BrO3Rb (space group R3m), -1% (0001) biaxial strain by PBEsol -> energy relative to the unstrained structure 0.715 meV/atom, mean in-plane stress (negative in compression) -0.490 GPa